DFT results

1. monoclinic Hg2SO3F2 [Pm]: r2SCAN+D4 ρ 5.99 g cm⁻³, energy relative to competing phases 24 meV atom⁻¹
2. tetragonal ReOsO6 [P4/mmm]: DFT (PBEsol) ρ 7.51 g cm⁻³, density of states at the Fermi level 0.22 per eV per atom
3. rhombohedral RhYSr3O6 [R-3c]: DFT (r2SCAN) ρ 5.85 g cm⁻³, energy relative to competing phases -56 meV atom⁻¹, atomization energy per atom 5.73 eV/atom
4. Na2BaO2 [P-3m1]: r2SCAN with spin-orbit coupling energy gap from the r2SCAN meta-GGA with spin-orbit interaction 3.43 eV
5. rhombohedral InLiSe2 [R-3m]: r2SCAN+rVV10 computed Kane energy E_P of the lowest direct interband transition 0.00 eV, computed optical absorption edge minus bandgap 1.02 eV
6. wurtzite ZnTe [P63mc]: DFT (r2SCAN) hydrostatic piezoelectric coefficient d_h 0.7 pC/N, minimum principal converse piezoelectric coefficient d with the field along the polar axis -0.5 pC/N, maximum shear-mode piezoelectric charge coefficient 1.8 pC/N, max. thickness-shear k² 0.1 %
7. tetragonal Ga2ZnNb [P4/mmm]: DFT (r2SCAN) ΔH_f -0.24 eV/atom
8. triclinic ThTe2Br2 [P-1]: rev-vdW-DF2 atomic volume 36.1 Å³ per atom